DFT-PBE run on ZrYCl2, two-dimensional structure, +1.2% biaxial strain in its plane finished: electronic DOS in a window of about ±0.2 eV centered on the Fermi energy = 0.900 states/eV per atom, strain energy per atom = 2.489 meV/atom, mean in-plane 2D stress (positive = tensile) = 1.201 N/m
DFT-PBE run on Pt2Ge (P63/mmc) finished: electronic DOS in a window of about ±0.2 eV centered on the Fermi energy = 0.595 states/eV per atom
DFT-PBEsol run on Mg4N (Pm-3m) finished: electronic DOS in a window of about ±0.2 eV centered on the Fermi energy = 0.370 states/eV per atom, shear modulus (VRH average) = 41.37 GPa, modulus of elasticity (Hill average) = 102.4 GPa, elastic tensor component C11 = 101.4 GPa, elastic tensor component C12 = 46.78 GPa, elastic tensor component C44 = 54.66 GPa
DFT-PBE run on LaNiBN (P4/nmm) finished: electronic DOS in a window of about ±0.2 eV centered on the Fermi energy = 0.451 states/eV per atom
DFT-PBE run on VMoCo2P4 (P-6m2), +3% uniaxial strain along [0001] finished: electronic DOS in a window of about ±0.2 eV centered on the Fermi energy = 0.426 states/eV per atom, strain energy per atom = 9.188 meV/atom, σ (uniaxial, tension positive) = 7.459 GPa
DFT (LDA) run on SrSn2Si2 (P-3m1), +0.75% uniaxial strain along [0001] (remark: doubtful) finished: electronic DOS in a window of about ±0.2 eV centered on the Fermi energy = 0.264 states/eV per atom
r2SCAN+rVV10 run on MoGa (P4/mmm), at 3 GPa finished: electronic DOS in a window of about ±0.2 eV centered on the Fermi energy = 0.798 states/eV per atom, mean Fermi speed = 6.182 10⁵ m/s
MS2 run on AuNi2Ir (Pmmm), at 3 GPa finished: electronic DOS in a window of about ±0.2 eV centered on the Fermi energy = 1.014 states/eV per atom, mean Fermi speed = 3.059 10⁵ m/s, spin polarization near the Fermi level = -7.08 %, largest atomic spin magnetic moment = 0.645 μB
rev-vdW-DF2 run on SnSeTe (P3m1), on the lattice of PtSeTe finished: electronic DOS in a window of about ±0.2 eV centered on the Fermi energy = 0.406 states/eV per atom, mean Fermi speed = 9.110 10⁵ m/s, shear modulus (VRH average) = 17.92 GPa, modulus of elasticity (Hill average) = 51.25 GPa, elastic tensor component C11 = 154.8 GPa, elastic tensor component C12 = 87.60 GPa
DFT-PBEsol run on PtPdSi2 (P21/m), -1% biaxial strain in the (010) plane finished: electronic DOS in a window of about ±0.2 eV centered on the Fermi energy = 0.221 states/eV per atom, strain energy per atom = 1.963 meV/atom, average of the two in-plane principal stresses (tension taken as positive) = -2.200 GPa
WC run on BaPbNb2O6 (P4/mmm), on the lattice of BaPbTi2O6 (remark: doubtful) finished: electronic DOS in a window of about ±0.2 eV centered on the Fermi energy = 0.260 states/eV per atom
DFT-PBEsol run on NiWTi2Si4 (Pm), -3% biaxial strain in the (100) plane, other dimensions held finished: electronic DOS in a window of about ±0.2 eV centered on the Fermi energy = 0.434 states/eV per atom, strain energy per atom = 31.93 meV/atom, average of the two in-plane principal stresses (tension taken as positive) = -13.30 GPa
DFT (LDA) run on Si2CGe (Pmm2) finished: electronic DOS in a window of about ±0.2 eV centered on the Fermi energy = 0.094 states/eV per atom
DFT-PBEsol run on MoN (P-62m), on the lattice of TaN finished: electronic DOS in a window of about ±0.2 eV centered on the Fermi energy = 0.947 states/eV per atom
DFT (LDA) run on Ge2Ga2Te5 (P-3m1) finished: electronic DOS in a window of about ±0.2 eV centered on the Fermi energy = 0.356 states/eV per atom
WC run on Cu5Co3 (Im-3m) finished: electronic DOS in a window of about ±0.2 eV centered on the Fermi energy = 1.023 states/eV per atom, spin polarization near the Fermi level = -67.97 %, largest atomic spin magnetic moment = 1.310 μB
PBE+D3(BJ) run on VSSe (P-6m2), -2% biaxial strain in the (0001) plane finished: electronic DOS in a window of about ±0.2 eV centered on the Fermi energy = 0.594 states/eV per atom, spin polarization near the Fermi level = -13.92 %, largest atomic spin magnetic moment = 0.633 μB, strain energy per atom = 9.398 meV/atom, average of the two in-plane principal stresses (tension taken as positive) = -4.068 GPa
DFT-PBEsol run on VO2 (Fm-3m) finished: electronic DOS in a window of about ±0.2 eV centered on the Fermi energy = 0.654 states/eV per atom, mean Fermi speed = 1.484 10⁵ m/s, spin polarization near the Fermi level = 100 %, largest atomic spin magnetic moment = 1.112 μB
LDA+SOC run on 1T-PtTe2, +1% uniaxial strain along [0001] finished: electronic DOS in a window of about ±0.2 eV centered on the Fermi energy = 0.465 states/eV per atom, mean Fermi speed = 5.310 10⁵ m/s
DFT-PBEsol run on Sm2O2Te (I4/mmm) finished: electronic DOS in a window of about ±0.2 eV centered on the Fermi energy = 3.036 states/eV per atom, spin polarization near the Fermi level = 96.43 %, largest atomic spin magnetic moment = 5.116 μB
DFT-PBEsol run on CsCl-type ZnLa, -2% biaxial strain in the (111) plane finished: electronic DOS in a window of about ±0.2 eV centered on the Fermi energy = 1.045 states/eV per atom, mean Fermi speed = 4.162 10⁵ m/s
DFT (LDA) run on Bi2Pd (I4/mmm) finished: electronic DOS in a window of about ±0.2 eV centered on the Fermi energy = 0.410 states/eV per atom, mean Fermi speed = 8.992 10⁵ m/s
DFT (r2SCAN) run on ReAsBr (P-6m2), on the lattice of RePBr finished: electronic DOS in a window of about ±0.2 eV centered on the Fermi energy = 0.773 states/eV per atom, spin polarization near the Fermi level = 56.55 %, largest atomic spin magnetic moment = 2.046 μB
DFT-PBEsol run on TaN (P-62m), +3% biaxial strain in the (0001) plane (remark: doubtful) finished: electronic DOS in a window of about ±0.2 eV centered on the Fermi energy = 0.104 states/eV per atom